{"compound": "MgRh5Zn4", "space_group": "P4/mmm, no. 123", "method": "r²SCAN", "minimum rhodium–zinc bond distance d_min [Å]": 2.58, "minimum magnesium–rhodium bond distance d_min [Å]": 2.67}
{"compound": "K4TlNp3O12", "space_group": "Im-3m, no. 229", "method": "r²SCAN", "minimum neptunium–oxygen bond distance d_min [Å]": 1.92, "minimum thallium–oxygen bond distance d_min [Å]": 2.38, "minimum potassium–oxygen bond distance d_min [Å]": 3.04}